Calculated properties

| Compound | System | Functional | Remark | Average initial-state O 1s BE shift vs. the same atoms in the defect-free cell [eV] |
|---|---|---|---|---|
| amorphous InGaZnO4 (cooled at 3 K/ps) | 12 O atoms (those within 4 Å of the defect) at interstitial H (charge -1; as H on metal; nearest metals Zn at 1.8 Å, In at 2.0 Å, In at 2.4 Å, Ga at 2.7 Å and Ga at 2.7 Å) | DFT-r2SCAN | not checked against measurements; a learned potential made the glass; usually not the lowest form at this charge; without the cell's charged background, about 0.2 eV higher per unit of positive charge | -0.17 |